rutile SnO₂ [P4₂/mnm, tetragonal], fluorine at the oxygen position, charge +1, no free-carrier scattering, 1e20 defects/cm³, averaged over directions
functional: r2SCAN + T-matrix and Boltzmann transport
remark: this method missed its lab check on dopants that give free carriers; the defect's scattering is probably a little low
300 K lattice thermal conductivity with phonon MFPs boundary-limited to 20 nm: 11.3 W/(m K)
300 K lattice thermal conductivity with phonon MFPs boundary-limited to 100 nm: 21.7 W/(m K)
300 K lattice thermal conductivity with phonon MFPs boundary-limited to 1000 nm: 34.3 W/(m K)

amorphous SiO₂ with 4.1 OH groups/nm², Cl atom (in BCl; bonded to B) of the adsorbed product of the step O-H* + O-BCl2* → (O)2BCl* + HCl (earlier: BCl3 binds at O-H and loses Cl as HCl), coverage 0.69 per nm²
functional: r2SCAN on r2SCAN+rVV10 geometries
remark: one small patch, and a learned potential made the glass; the surface is metastable, as it has a lower form; the product may have lower forms
Q_Bader of Cl (ground state): -0.72 e
final-state Bader charge of Cl, including the core-hole charge: 0.08 e
change in adsorbate Bader electron population from the ground state to the core-hole state (overestimates electron transfer): 0.18